Task: estimate the r2SCAN+rVV10 result for In2O3(111) (bixbyite phase, hydroxylated, 3.4 μ-OH/nm²) + 3.4 adsorbed HCl/nm² (1.78 nm² surface cell) (remark: a rebuilt layer, which a real surface needn't reach; from a provisional projection).
Answer: mean ICOHP of the intact back bonds to In before the modification (surface O bonded to 1 H of the added atoms) -3.93 eV and mean ICOHP of the intact back bonds to In after the modification (surface O bonded to 1 H of the added atoms) -2.85 eV